Calculated properties

- Cd3SSe2 (space group No. 146), As_S defect (site 2 of 2), 1 in 4: PBE computed widest gap near the Fermi level 0.583 eV, computed gap between filled and empty levels 0.000 eV
- SiC (space group No. 8): HSE06 computed widest gap near the Fermi level 1.438 eV, computed gap between filled and empty levels 1.438 eV; vs measured: SiC (4H, P63mc): band gap 3.2 eV (300 K)
- Ga5AlP4As2 (space group No. 156): PBEsol+D3(BJ) computed widest gap near the Fermi level 0.937 eV, computed gap between filled and empty levels 0.937 eV
- WTe2, sheet: r2SCAN computed widest gap near the Fermi level 1.148 eV, computed gap between filled and empty levels 1.148 eV